{"formula": "VMo₃Te₂S₆", "sg": "Pm", "case": "+1.6% uniaxial deformation along [100]", "xc": "r²SCAN+D3(BJ)", "largest S–ligand distance in the first coordination shell [Å]": 2.586, "strain averaged over the two transverse directions [%]": -0.477}
{"formula": "Li12Mn4SO11", "sg": "Amm2", "case": "+1% biaxial strain in the (010) plane", "xc": "PBEsol", "remark": "not the ground state", "largest S–ligand distance in the first coordination shell [Å]": 2.218, "lattice strain perpendicular to the (010) planes [%]": -0.437}